We ran r2SCAN on Ba₂Pb₂BiO₈ in C2/m, #12 and found that its net magnetic moment μ is 0.00 μB per atom.
When LiMg(CN2)(N3) in P2/m is calculated with r2SCAN+rVV10, the ΔEf is -0.47 eV/atom.
We ran PBE on ScIr6Ga in Fm-3m and found that its computed energy gap is 0.00 eV.
We ran r2SCAN+U on Ba2NiIrO6 in Fm-3m and found that its E(lowest collinear) − E(spin spiral) is 1.5 meV per magnetic atom, its twist rate of the spin spiral is 227 ° per nm, its pitch length of the magnetic spiral is 16 Å and its deviation from collinearity of the nearest mutually rotated spins in the spin spiral is 53 deg.
When BaSeO4 in Pnma is calculated with r2SCANh, the computed direct band gap is 6.03 eV and the mass per unit volume is 4.92 g/cm3.
When LaRuSn in C2/m, #12 is calculated with r2SCAN, the average volume per atom is 24.1 Å³ per atom.
We ran HSE06 on Li₂ThP₂ in P-3m1, #164 and found that its computed energy gap is 1.70 eV.
When SrAuIn in Pnma, #62 is calculated with r2SCAN, the mass per unit volume is 8.41 g/cm3, the energy relative to competing phases is -39 meV atom⁻¹, the crystal binding energy relative to isolated atoms is 3.28 eV/atom and the density of states at the Fermi level is 0.40 per eV per atom.